Calculated properties

NiCr2GeO6 in R3 was studied in r2SCAN+U, where its band gap pressure coefficient equals 14.0 meV/GPa, its calculated ∂Eg/∂(ln V) equals -3.17 eV, its calculated dE_g^dir/d ln V equals -3.17 eV, its volume dependence of the magnetic moment, ∂ln m/∂ln V equals 0.23 and its bulk modulus B equals 226 GPa.
Sr2MgWO6 in C2/m was studied in r2SCAN meta-GGA, where its band gap pressure coefficient equals 9.6 meV/GPa, its calculated ∂Eg/∂(ln V) equals -1.39 eV, its calculated dE_g^dir/d ln V equals -1.42 eV and its bulk modulus B equals 144 GPa.
Bi2Te2S in R3m was studied in r2SCAN+rVV10, where its band gap pressure coefficient equals -76.8 meV/GPa, its calculated ∂Eg/∂(ln V) equals 2.35 eV, its calculated dE_g^dir/d ln V equals 4.11 eV and its bulk modulus B equals 30.6 GPa.
MgV5O12 in P1 was studied in r2SCAN+U, where its band gap pressure coefficient equals -2.0 meV/GPa, its calculated ∂Eg/∂(ln V) equals 0.14 eV, its calculated dE_g^dir/d ln V equals -0.35 eV, its volume dependence of the magnetic moment, ∂ln m/∂ln V equals 0.11 and its bulk modulus B equals 69.1 GPa.
Within r2SCAN+U+rVV10, AgCoF6 in P-1 is found to have a band gap pressure coefficient of -17.7 meV/GPa, a calculated ∂Eg/∂(ln V) of 0.63 eV, a calculated dE_g^dir/d ln V of 0.63 eV, a volume dependence of the magnetic moment, ∂ln m/∂ln V of -0.01 and a bulk modulus B of 35.5 GPa.
Within r2SCAN meta-GGA, BaCr4S7 in P21/c is found to have a band gap pressure coefficient of -8.7 meV/GPa, a calculated ∂Eg/∂(ln V) of 0.55 eV, a calculated dE_g^dir/d ln V of 0.55 eV, a volume dependence of the magnetic moment, ∂ln m/∂ln V of 0.35 and a bulk modulus B of 62.4 GPa.
Within r2SCAN+rVV10, P-AuBr is found to have a band gap pressure coefficient of -35.3 meV/GPa, a calculated ∂Eg/∂(ln V) of 0.72 eV, a calculated dE_g^dir/d ln V of 0.72 eV and a bulk modulus B of 20.5 GPa.
Ba4Si3Br2 in P21/c was studied in r2SCAN+rVV10, where its band gap pressure coefficient equals -16.9 meV/GPa, its calculated ∂Eg/∂(ln V) equals 0.58 eV, its calculated dE_g^dir/d ln V equals 0.63 eV and its bulk modulus B equals 34.2 GPa.
Within r2SCAN meta-GGA, Na6FeS4 in P63mc is found to have a band gap pressure coefficient of -12.2 meV/GPa, a calculated ∂Eg/∂(ln V) of 0.41 eV, a calculated dE_g^dir/d ln V of 0.34 eV, a volume dependence of the magnetic moment, ∂ln m/∂ln V of 0.02 and a bulk modulus B of 33.8 GPa.
Within r2SCAN meta-GGA, Rb2BiWO4(PO4) in Ibca is found to have a band gap pressure coefficient of -6.3 meV/GPa, a calculated ∂Eg/∂(ln V) of 0.31 eV and a bulk modulus B of 49.8 GPa.
monoclinic Pr2SiO4Te was studied in r2SCAN meta-GGA (remark: 4f levels left out), where its band gap pressure coefficient equals -9.5 meV/GPa, its calculated ∂Eg/∂(ln V) equals 0.75 eV, its calculated dE_g^dir/d ln V equals 0.75 eV and its bulk modulus B equals 78.5 GPa.
MoNF3 in P-1 was studied in r2SCAN+rVV10, where its band gap pressure coefficient equals -23.6 meV/GPa, its calculated ∂Eg/∂(ln V) equals 0.36 eV, its calculated dE_g^dir/d ln V equals 0.42 eV and its bulk modulus B equals 15.3 GPa.
K2FeP2O7 in P-421m was studied in r2SCAN+U, where its band gap pressure coefficient equals -11.3 meV/GPa, its calculated ∂Eg/∂(ln V) equals 0.54 eV, its calculated dE_g^dir/d ln V equals 0.54 eV, its volume dependence of the magnetic moment, ∂ln m/∂ln V equals 0.02 and its bulk modulus B equals 48.1 GPa.
Within r2SCAN meta-GGA, Sr2Cu5F14 in C2/c is found to have a band gap pressure coefficient of 4.5 meV/GPa, a calculated ∂Eg/∂(ln V) of -0.30 eV, a calculated dE_g^dir/d ln V of -0.14 eV, a volume dependence of the magnetic moment, ∂ln m/∂ln V of 0.01 and a bulk modulus B of 65.8 GPa.
Within r2SCAN meta-GGA, SrCdBiH in P4/nmm is found to have a band gap pressure coefficient of 9.3 meV/GPa, a calculated ∂Eg/∂(ln V) of -0.32 eV, a calculated dE_g^dir/d ln V of -0.32 eV and a bulk modulus B of 34.7 GPa.
Ag2CuFeO4 in P2/m was studied in r2SCAN+U, where its band gap pressure coefficient equals -4.8 meV/GPa, its calculated ∂Eg/∂(ln V) equals 0.69 eV, its calculated dE_g^dir/d ln V equals 0.54 eV, its volume dependence of the magnetic moment, ∂ln m/∂ln V equals 0.08 and its bulk modulus B equals 143 GPa.
Ba2Cd(BO3)2 in C2/m was studied in r2SCAN meta-GGA, where its band gap pressure coefficient equals 63.5 meV/GPa, its calculated ∂Eg/∂(ln V) equals -5.20 eV, its calculated dE_g^dir/d ln V equals -5.20 eV and its bulk modulus B equals 81.9 GPa.
Within r2SCAN meta-GGA, SrAlO(BO3) in Pccn is found to have a band gap pressure coefficient of 59.9 meV/GPa, a calculated ∂Eg/∂(ln V) of -4.24 eV, a calculated dE_g^dir/d ln V of -4.33 eV and a bulk modulus B of 70.8 GPa.
Tl2Te2O5 in P21/c was studied in r2SCAN+rVV10, where its band gap pressure coefficient equals -105 meV/GPa, its calculated ∂Eg/∂(ln V) equals 2.45 eV, its calculated dE_g^dir/d ln V equals 2.49 eV and its bulk modulus B equals 23.3 GPa.
Within r2SCAN meta-GGA, NbSiO4 in I41/amd is found to have a band gap pressure coefficient of -15.1 meV/GPa, a calculated ∂Eg/∂(ln V) of 3.17 eV, a volume dependence of the magnetic moment, ∂ln m/∂ln V of 0.20 and a bulk modulus B of 211 GPa.
Within r2SCAN+rVV10, SiSe in Imma is found to have a band gap pressure coefficient of -54.7 meV/GPa, a calculated ∂Eg/∂(ln V) of 1.14 eV, a calculated dE_g^dir/d ln V of 1.06 eV and a bulk modulus B of 20.8 GPa.
Within r2SCAN+rVV10, MgHgSeS in R3m is found to have a band gap pressure coefficient of 36.9 meV/GPa, a calculated ∂Eg/∂(ln V) of -2.03 eV, a calculated dE_g^dir/d ln V of -2.03 eV and a bulk modulus B of 55.1 GPa.
ZnScAlS4 in Imma was studied in r2SCAN meta-GGA, where its band gap pressure coefficient equals -22.7 meV/GPa, its calculated ∂Eg/∂(ln V) equals 1.96 eV, its calculated dE_g^dir/d ln V equals 1.96 eV and its bulk modulus B equals 86.5 GPa.
ordered Cd0.75Zn0.25O in Cmmm was studied in r2SCAN meta-GGA, where its band gap pressure coefficient equals 2.7 meV/GPa, its calculated ∂Eg/∂(ln V) equals -0.37 eV, its calculated dE_g^dir/d ln V equals -0.40 eV and its bulk modulus B equals 140 GPa.
Within r2SCAN+rVV10, BaIn2Te4 in I422 is found to have a band gap pressure coefficient of -70.0 meV/GPa, a calculated ∂Eg/∂(ln V) of 1.72 eV, a calculated dE_g^dir/d ln V of 0.26 eV and a bulk modulus B of 24.6 GPa.
cubic RbClO4 was studied in r2SCAN meta-GGA, where its band gap pressure coefficient equals 111 meV/GPa, its calculated ∂Eg/∂(ln V) equals -1.81 eV, its calculated dE_g^dir/d ln V equals -1.82 eV and its bulk modulus B equals 16.3 GPa. When RbClO4 (Pnma) is measured, the bulk modulus is 17.1 GPa.
C24H42As2Br2Pd in P-1 was studied in r2SCAN+rVV10, where its band gap pressure coefficient equals 23.0 meV/GPa, its calculated ∂Eg/∂(ln V) equals -0.26 eV, its calculated dE_g^dir/d ln V equals -0.93 eV and its bulk modulus B equals 11.4 GPa.
SrTiO3 in Imma was studied in r2SCAN meta-GGA, where its band gap pressure coefficient equals 17.1 meV/GPa, its calculated ∂Eg/∂(ln V) equals -3.19 eV, its calculated dE_g^dir/d ln V equals -3.19 eV and its bulk modulus B equals 187 GPa. In the lab, SrTiO3 (Pm-3m) shows a bulk modulus of 179 GPa.
Within r2SCAN meta-GGA, Ba2HfTiO6 in Fm-3m is found to have a band gap pressure coefficient of 18.6 meV/GPa, a calculated ∂Eg/∂(ln V) of -3.27 eV, a calculated dE_g^dir/d ln V of -3.27 eV and a bulk modulus B of 176 GPa.
Within r2SCAN meta-GGA, MgZnSeS in P3m1 is found to have a band gap pressure coefficient of 52.4 meV/GPa, a calculated ∂Eg/∂(ln V) of -3.17 eV, a calculated dE_g^dir/d ln V of -3.17 eV and a bulk modulus B of 60.4 GPa.
Within r2SCAN+rVV10, CuIn2AsTe2 in I-4m2 is found to have a band gap pressure coefficient of 70.5 meV/GPa, a calculated ∂Eg/∂(ln V) of -3.84 eV, a calculated dE_g^dir/d ln V of -3.84 eV and a bulk modulus B of 54.5 GPa.
Within r2SCAN+U, Sr2La2CoFeO8 in Pm is found to have a band gap pressure coefficient of 9.7 meV/GPa, a calculated ∂Eg/∂(ln V) of -1.37 eV, a calculated dE_g^dir/d ln V of -1.35 eV, a volume dependence of the magnetic moment, ∂ln m/∂ln V of 0.09 and a bulk modulus B of 141 GPa.